Calculated properties

At the r2SCAN+rVV10 level, an isolated slab with 5 metal-atom layers built from bulk ferroelectric Pca21 HfO2 in the (100) orientation (polar axis c, bare) (remark: not checked against measurements) shows a ⟨d_bond⟩ in cation layer 1 from the surface (both faces averaged) of 2.044 angstrom, a ⟨d_bond⟩ in cation layer 2 from the surface (both faces averaged) of 2.104 angstrom and a ⟨d_bond⟩ in cation layer 3 from the surface (both faces averaged) of 2.114 angstrom.

At the r2SCAN level, W-site Si at the commensurate tetragonal WSi2(110)/TiN(111) heterointerface, N-terminated on the TiN side (substituting for W on the interface plane, one antisite atom per 0.71 nm², matched at 4:9 surface cells, rotated by 0.2°, TiN strained by 1.2% and 0.4%) (remark: not checked against measurements; an idealized interface, with no sites tried inside the TiN; the antisite atom relaxes over 1 Å off that site) shows a ΔE_seg from a substitutional site in bulk WSi2 (negative = attractive) of -4.43 eV.

According to PBEsol, a 3-atom W cluster on bare GaN(10-10) (unreacted with the surface) (remark: the same calculation in r2SCAN+rVV10 missed its lab check) has an energy of the heaped or upright form less the flat-lying form of 0.95 eV.

At the PBEsol level, the band of the antisymmetric deformation of GeH3 bonded to Ge (2 modes per cell) at the reacting site after the step GeH4(g) → GeH3* + H* (at the two atoms of one dimer (bare Ge and bare Ge)) on Si(001)-2×1 with all other surface sites capped by H (2.4 nm² cell) (remark: the product may have lower forms) shows an ω_harm (intensity-weighted mean) of 841 cm-1.

At the transition-state theory with Eckart tunneling on ωB97M-V//ωB97X-D3(BJ) level, the gas-phase abstraction Ni(acac)2 + OH → Ni(CH3C(O)CHC(CH2)O)(acac) + H2O (acac: acetylacetonate) (remark: not checked against measurements; a ground state's spin is unsure) shows a log10 of the per-collision reaction probability at 100 °C in the high-pressure limit of -4.2, a log10 of the per-collision reaction probability at 200 °C in the high-pressure limit of -4.3, a log10 of the per-collision reaction probability at 300 °C in the high-pressure limit of -4.3 and a log10 of the per-collision reaction probability at 400 °C in the high-pressure limit of -4.3.

According to rev-vdW-DF2, the band of the N-H stretch of NH bonded to Hf and N (one mode per cell) at the reacting site after the step O-HfCl3* + N2H4 → O-HfCl2(NHNH2)* + HCl (earlier: HfCl4 binds at O-H and loses Cl as HCl) on α-cristobalite SiO2(101) slab bearing 4.9 single silanols (≡Si-OH) per square nanometer of surface (1.6 nm² cell) (remark: the product may have lower forms) has a mean bond distance of the stretching bonds of 1.024 angstrom.

According to r2SCAN+rVV10, the etch step (*Ge)2GeBr2 + HBr(g) → (*Ge)GeBr3 + *GeH (HBr breaking the Ge-Ge back bond; once the site has reacted with 1 Br2) on (2×1)-reconstructed Ge(100) surface with each dimer atom capped by a single Br (1.28 nm² cell) (remark: includes the strain of a crowded layer; its k-points omit Γ, so the gap may be too wide; one ligand starts as a bridge to another atom) has a HOMO level of the slab before the etch step (E_vac = 0) of -5.96 eV and a lowest unoccupied level of the slab relative to the vacuum level before reaction of -4.90 eV.

According to PBEsol on r2SCAN+rVV10 geometries, a substrate-free Hf0.5Zr0.5O2 film 16 cation layers thick, cut parallel to the (011) plane of the monoclinic P21/c crystal (Hf and Zr in alternate planes, bare) (remark: not checked against measurements) has an E_surf (mean of both faces) of 1.6 J m-2, a relative energy ΔE referenced to monoclinic P21/c bulk of 228.4 meV per cation and a vacuum-level difference ΔE_vac between the two sides (absolute value) of 0.03 eV.